compound	space group	system	theory	result
Na14Mn2O9	P-3	neutral Na vacancy (site 3 of 3), 25-atom cell	SCAN	net spin magnetization integrated over the cell 9 μ_B; highest spin magnetic moment among all atomic sites 4.322 μ_B
NaTl	Fd-3m	(001) surface, 15.0 Å film	PBEsol	WF 3.05 eV
YNbB4	Pmmm	Hf substituting for Nb, 1 in 4	MACE-MPA-0 (machine-learned potential)	ΔE$_{sub}$ -0.71 eV
Ta (tantalum)	Im$\bar{3}$m	(001) slab, 8.2 Å thick film	PBEsol	mean density of states in a window of roughly ±0.2 eV centred on E$_{F}$ 0.794 states/eV per atom